Computed values

According to PET-MAD-S 1.6 (machine-learned potential), rhombohedral MgPt2Zn2Ga2 [R-3m] has a lowest optical phonon at the zone centre (negative if imaginary) of 51.70 cm⁻¹.